Simulation summary

Y diffusion along the Σ5 (210)[001] symmetric tilt grain boundary in fcc Rh
functional: PBEsol
remark: the same calculation in r2SCAN missed its lab check
segregation energy relative to the most stable site in bulk Rh (negative = favourable): -2.07 eV